Computed values

Formula & Space group & System & Functional & Remark & Configurational energy relative to the ordered P31m structure containing 67% unlike pairs [meV atom⁻¹] \\
\hline
Mg3SiGe2N6 & P31m, No. 157 & P31m order with 33% unlike pairs & PBE+D3(BJ) & doubtful: it includes the strain energy of another functional's geometry & 9.556 \\
Ga3Al3As2PSb3 & P31c, No. 159 & - & DFT-PBE & - & 1.039 \\
Na2LiGa3S3Se3 & P31c, No. 159 & - & rSCAN & doubtful: it includes the strain energy of another functional's geometry & -0.977 \\